Computed values

compound, space group, functional, volume per atom [Å^3/atom]
BaAl2HfO6, R-3, revTPSS, 14